formula, symmetry, system, functional, remark, result
dissociation of C2H5* into CH3CH* and H* on Si-terminated hexagonal MoSi2(10-11), -, -, rev-vdW-DF2, not checked against measurements, reaction energy (each species adsorbed separately) -0.07 eV
a-ZrF4, -, "reaction ZrCl4* → Zr vacancy + ZrCl4(g) at a top Zr atom (originally bonded to 6 F), 1.39 nm² cell", rev-vdW-DF2//r2SCAN+rVV10, not checked against measurements; a state may be metastable; one site of one small amorphous model, desorption energy of the etch product 0.99 eV
the Si vacancy on Ru/Si-terminated CsCl-type RuSi(110), -, ideal cut, r²SCAN, not checked against measurements, Vineyard attempt frequency (along [001]) 2.4 THz; magnitude of the saddle's imaginary frequency (along [001]) 0.6 THz
clean (001) surface of C54-TiSi2, -, "reaction Ru(cymene)(chd) → Ru(cymene)* + chd* (with further changes of bonds; Ru(cymene)(chd) = (1,3-cyclohexadiene)(p-cymene)ruthenium), 1.57 nm² cell", rev-vdW-DF2//r2SCAN+rVV10, r2SCAN+rVV10 missed its lab check on barriers; a higher saddle may lie on the way; the adsorbed molecule has a nearly broken bond; the slab has a lower form, activation barrier (from the adsorbed state) 0.73 eV
4H-carborundum, -, "Y-on-Si substitution (Y_Si), 4H polytype, quasi-cubic (k) Si site, charge -1", GGA-PBEsol, "from a small supercell, whose images affect the defect strongly", distance from Y to C (the 3 nearest C) 2.19 Å; stretching force constant between Y and C (the 3 nearest C) 12.5 eV/Å²; distance from Y to C (the 4th nearest C) 2.23 Å; stretching force constant between Y and C (the 4th nearest C) 10.7 eV/Å²
"methylated amorphous SiO2 (a model of SiOCH), with 2.8 Si-CH3 and 1.4 OH per nm²", -, "pyridine adsorbed, 1.45 nm² cell, gas at 10 Pa", transition-state theory on HSE06-D3(BJ)//r2SCAN+rVV10, not checked against measurements; one patch of a glass that a learned potential made; the slab may have a lower form, "log10 of the equilibrium fractional coverage by the intact molecule, ignoring reactions (250 °C) -4.2"
anatase titanium(IV) oxide, "I41/amd, #141", "Ge-on-Ti substitution (Ge_Ti), charge +1, spin 1/2, about Cs symmetry, nucleus: O with 1 Ge at 1.97 Å and 2 Ti at 2.09 to 2.30 Å, with the most spin", HSE, -, principal ¹⁷O hyperfine value (smallest in size) 75.5 MHz; principal ¹⁷O hyperfine value (middle in size) 77.8 MHz; principal ¹⁷O hyperfine value (largest in size) -311 MHz; core-polarization part of the isotropic ¹⁷O hyperfine coupling 111 MHz
a-Al2O3 between two W(110) contacts (6.2 extra O/nm²), -, O atom (bonded to 1 Al at 1.81 Å and 3 W at 2.03 to 2.15 Å; 3.0 Å from the defect's centre; 1.1 Å outside the electrode's outer plane) at Cl on O's site (1.8 Å into the amorphous Al2O3 from the electrode's outer plane) in a stack, LAK ΔSCF on r2SCAN geometries, "atoms' shifts narrowly missed their lab check; one small model of the interface; the stack has a lower, rebuilt form; includes a wider rearrangement of the stack; atoms move off their sites; the shift's zero is unsure by a few tenths of an eV", core-level O 1s binding-energy shift (relative to the mean line 3 to 5.5 Å from the metal in the amorphous Al2O3 without the defect) -0.66 eV
gaseous SiH2(OH)2, -, name: dihydroxysilane, binary-encounter-Bethe (BEB) theory on Hartree-Fock orbitals with an ωB97M-V threshold, not checked against measurements, peak total electron-impact ionization cross section 6.77 Å²; electron energy at the peak of the ionization cross section 85 eV
NO adsorbed on the Al-terminated RuAl(100) surface, -, -, r2SCAN+rVV10//rev-vdW-DF2, the same calculation in rev-vdW-DF2 missed its lab check, "adsorption energy (negative if bound) -3.19 eV; formation energy (against NH3(g), H2O(g) and H2(g)) 1.27 eV"
amorphous Ga-Zn oxide (Ga:Zn = 2:1), -, "Ga atom (bonded to 6 O; 2.93 Å from the defect) at interstitial H (charge -1; as a hydroxyl; nearest metals Zn at 2.4 Å, Zn at 2.5 Å, Zn at 2.6 Å, Zn at 2.8 Å and Ga at 2.8 Å)", HSE06 on r2SCAN geometries, "such values missed their lab check; a learned potential made the glass; metals trap two of the electrons, and in HSE06 such forms are almost never as stable as charge +1; includes a lasting rearrangement of the glass", quadrupole coupling C_Q of ⁷¹Ga -14.7 MHz
non-crystalline In–Ga–Zn oxide with [In]:[Ga]:[Zn] = 5:1:6, -, "In atom (bonded to 5 O; 2.49 Å from the defect) at an O vacancy holding two H (charge +2; as one H on metal and a hydroxyl; the missing O was bonded to 3 In; nearest metals In at 2.0 Å, In at 2.3 Å, In at 2.6 Å, In at 2.9 Å and In at 3.3 Å)", r²SCAN, "not checked against measurements; a learned potential made the glass; without the cell's charged background, about 0.2 eV higher per unit of positive charge; with the core hole its sign may differ", initial-state In 1s binding-energy shift (relative to its element's mean in the defect-free film) 0.33 eV; initial-state In 1s binding-energy shift (relative to the same atom without the defect) 0.38 eV
a-InGaZnO4, -, "O atom (bonded to 1 In, 1 Ga and 1 Zn; 2.27 Å from the defect) at interstitial H (charge +1; as a hydroxyl; nearest metals Zn at 2.2 Å, Ga at 2.3 Å, In at 2.4 Å, In at 2.6 Å and Zn at 2.7 Å)", HSE06 on r2SCAN geometries, such values missed their lab check; a learned potential made the glass, quadrupole coupling C_Q of ¹⁷O 4.57 MHz
cubic SrTiO3, Pm-3m, Ge on Ti's site, r²SCAN, this charge state isn't settled, Bader charge of the Ge atom (defect charge +2) 2.58 e
OH-terminated amorphous Ta2O5 (4.7 OH nm⁻²), -, "reaction MoCl5 → MoCl4* + Cl* at a full inhibitor layer of butanethiol (bound by BuSH + OH* → C4H9S* + H2O; 3.1 per nm²), 1.27 nm² cell, gas at 10 Pa", transition-state theory on optB88-vdW//r2SCAN+rVV10, not checked against measurements; an unconfirmed saddle; one patch of a glass that a learned potential made; the slab has a lower form; with estimated vibrations, log10 of the rate constant of the reaction from the adsorbed state in s⁻¹ (400 °C) 3.7
free-standing (100) slab of monoclinic (P21/c) HfO2 with 6 cation layers, -, with 1 NH3 taken up on each face per 27 Å² cell, LDA on r2SCAN+rVV10 geometries, not checked against measurements, "surface energy (mean of both faces, relative to the crystal and free NH3 at 0 K) 0.87 J/m²; energy relative to the bulk monoclinic (P21/c) phase and free NH3 at 0 K 245.7 meV per cation; energy change from the bare film (per NH3 taken up, negative if favorable) -1.981 eV"
TaBr4 adsorbed on N-terminated ε-TaN(10-11), -, -, detailed balance with unit sticking on optB88-vdW//rev-vdW-DF2, "the same calculation in rev-vdW-DF2 missed its lab check on binding energies; some starts fell apart, so it may be short-lived", log10 of the desorption rate constant in s⁻¹ (200 °C) -38.6; log10 of the desorption rate constant in s⁻¹ (300 °C) -28.6; log10 of the desorption rate constant in s⁻¹ (400 °C) -21.7
Si(100)-(2×1) passivated with one H per dimer atom (two per dimer), -, "etch step (*Si)Si(OH)3 + H2O(g) → *SiH + Si(OH)4(g) (H2O breaking the last Si-Si back bond; once the site has reacted with 2 H2O), 1.18 nm² cell", transition-state theory on ωB97M-V//r2SCAN+rVV10, r2SCAN+rVV10 missed its lab check on barriers; a higher saddle may lie on the way, "log10 of the rate of crossing the barrier in s⁻¹ (from the gas at 1 Torr, per free site, 25 °C) -17.7; log10 of the rate of crossing the barrier in s⁻¹ (from the gas at 1 Torr, per free site, 250 °C) -9.3; log10 of the rate of crossing the barrier in s⁻¹ (from the gas at 1 Torr, per free site, 600 °C) -4.7; log10 of the rate constant of crossing the barrier in s⁻¹ (from the adsorbed state, 25 °C) -13.6; log10 of the rate constant of crossing the barrier in s⁻¹ (from the adsorbed state, 250 °C) -2.7; log10 of the rate constant of crossing the barrier in s⁻¹ (from the adsorbed state, 600 °C) 3.1"
single Cu adatom on monolayer h-BN, -, unreacted with the surface, HSE06+D3(BJ)//r2SCAN+rVV10, the same calculation in r2SCAN+rVV10 missed its lab check, binding energy against the free atom (positive if bound) 0.24 eV
OH-terminated amorphous Al2O3 (7.2 OH nm⁻²), -, "reaction O-H* + MoCl5 → O-MoCl4* + HCl at a full inhibitor layer of methanethiol (bound by MeSH + OH* → CH3S* + H2O; 4.5 per nm²), 1.11 nm² cell, gas at 10 Pa", transition-state theory on HSE06-D3(BJ)//r2SCAN+rVV10, not checked against measurements; one patch of a glass that a learned potential made; the slab has a lower form; with estimated vibrations, "log10 of the net rate per site in s⁻¹, ignoring competing reactions (250 °C) -8.3; log10 of the net rate per site in s⁻¹, ignoring competing reactions (400 °C) -6.8; log10 of the net rate per site in s⁻¹, ignoring competing reactions (550 °C) -6.0"
CH2NC on Mo/N-terminated β-Mo2N(001), -, -, RPBE//rev-vdW-DF2, the same calculation in rev-vdW-DF2 missed its lab check; the program warned about an electronic state, "formation energy (against CH4(g), NH3(g) and H2(g)) 3.10 eV"
reactant complex of the gas-phase insertion Si(CH3)3(N(CH3)2) + SiF2 → CH3N(CH3)Si(CH3)2SiF2CH3, -, singlet, PBE0-D3(BJ)//ωB97X-D3(BJ), not checked against measurements, enthalpy at 298 K relative to the separated reactants -85.6 kJ/mol
"dimerized (100) face of Si0.5Ge0.5 (2×1 reconstruction, every dimer atom singly H-terminated)", -, "reaction SiH4 → SiH3* + H* (opening one of the surface's Si-Ge bonds), 1.22 nm² cell", rev-vdW-DF2//r2SCAN+rVV10, r2SCAN+rVV10 missed its lab check on barriers; one random arrangement of the alloy, activation barrier (from the adsorbed state) 1.93 eV; transition-state energy (relative to the separated reactants) 1.73 eV
decomposition of adsorbed C2H4 to 2 CH2* on tetragonal WSi2(112) terminated by Si, -, -, harmonic transition-state theory on optB88-vdW//rev-vdW-DF2, the same calculation in rev-vdW-DF2 missed its lab check on barriers, log10 of the forward rate constant in s⁻¹ (200 °C) -4.3; log10 of the forward rate constant in s⁻¹ (300 °C) -1.2; log10 of the forward rate constant in s⁻¹ (400 °C) 1.0; log10 of the reaction probability per collision from the gas (300 °C) -6.9
bare Mo(110), -, "MoOCl4 adsorbed on a full inhibitor layer of butanethiol (bound by BuSH → C4H9S* + ½ H2; 5.9 per nm²), less one molecule per cell,, 1.54 nm² cell", transition-state theory on rev-vdW-DF2//r2SCAN+rVV10, "not checked against measurements; its electronic state is in doubt; the inhibitors move aside, over an unknown barrier; with estimated vibrations", Arrhenius activation energy of molecular desorption (400 °C) 4.32 eV; log10 of the rate constant of molecular desorption in s⁻¹ (250 °C) -24.1; log10 of the rate constant of molecular desorption in s⁻¹ (400 °C) -14.8; log10 of the rate constant of molecular desorption in s⁻¹ (550 °C) -8.9
"Re–Hg pair (neutral atoms, isolated)", -, "lowest electronic state found, classical scattering by the repulsive part of the potential, Re striking Hg at rest, by laboratory energy", scalar-relativistic r2SCAN, not checked against measurements, nuclear stopping cross section (at 193 eV) 558 eV Å²; nuclear stopping cross section (at 578 eV) 1100 eV Å²; nuclear stopping cross section (at 1928 eV) 2180 eV Å²; nuclear stopping cross section (at 5785 eV) 3840 eV Å²
Al9Ni2Sr, "P6/mmm, #191", r2SCAN structure, HSE06 + Boltzmann transport with a constant mean free path, the same calculation in r2SCAN missed its lab check; the mean Hall coefficient's sign depends on the scattering that is assumed, ordinary weak-field Hall coefficient at 295 K (negative if electron-like) (field along a) -1.35 ×10⁻¹⁰ m³/C; ordinary weak-field Hall coefficient at 295 K (negative if electron-like) (field along c) -4.02 ×10⁻¹⁰ m³/C; ordinary weak-field Hall coefficient at 295 K (negative if electron-like) (averaged over directions) -2.24 ×10⁻¹⁰ m³/C
the reaction SiH* → H* + Si* on Ru(0001) precovered with 11.8 O per nm², -, 1.02 nm² cell, r2SCAN+rVV10//rev-vdW-DF2, "the same calculation in rev-vdW-DF2 missed its lab check on clean surfaces' barriers; the barrier may be too high, as the path starts above the reactants' lowest state", "activation barrier from the adsorbed reactant 0.69 eV; reverse activation barrier from the separately adsorbed products 0.19 eV; energy of the transition state less that on the clean surface, both relative to the gas 1.60 eV"
AlHI2* dissociation to AlI2* + H* on the Al3Sc(111) surface exposing both Al and Sc, -, -, RPBE//rev-vdW-DF2, -, activation barrier from the adsorbed reactant 0.23 eV; energy of the transition state relative to the gas-phase reactant -1.00 eV
"indium gallium oxide (amorphous, 1 In per 1 Ga)", -, "O atom (bonded to 3 In and 1 Ga; 3.37 Å from the defect) at interstitial H (charge +1; as a hydroxyl; nearest metals Ga at 2.4 Å, Ga at 2.5 Å, In at 2.5 Å, In at 2.6 Å and Ga at 3.1 Å)", r²SCAN, such values missed their lab check; a learned potential made the glass, quadrupole coupling C_Q of ¹⁷O -2.99 MHz; field-gradient asymmetry η 0.60
silicon-rich hydrogenated amorphous silicon nitride (SiN:H) with 13% H (modelled as Si52N56H16), -, "reaction Si-Si + HF → Si-F + H-Si of one molecule with one Si-Si bond, at one 2.33 Å bond picked as typical, with the attacked Si bonded to 3 N and 1 Si, and the leaving Si to 2 N and 2 Si at angles of 102°, 111° and 134° to the bond", r2SCAN on r2SCAN+rVV10 geometries, not checked against measurements; the glass is a bond-switching model, energy of the molecule beside the bond before it reacts (relative to the free gas and the empty glass) -0.29 eV
the gas-phase dissociative electron attachment e⁻ + GaMe2(O2CH) → GaMe2⁻ + O2CH, -, -, B2GP-PLYP-D3(BJ)//ωB97X-D3(BJ), not checked against measurements, thermochemical threshold energy at 0 K 4.32 eV